{"compound": "a free-standing (011) film of 8 cation layers cut from monoclinic (P21/c) Hf0.5Zr0.5O2", "system": "Hf and Zr in alternate planes, with 1 H2O taken up on each face per 38 Å² cell", "method": "r2SCAN+rVV10", "remark": "not checked against measurements", "tensile (+) or compressive (−) surface stress along the cell's 5.11 Å axis [N/m]": -1.81, "transverse surface stress (90° to the 5.11 Å cell axis, tensile > 0) [N/m]": 1.75, "magnitude of the shear component of the surface stress along the 5.11 Å axis [N/m]": 0.10}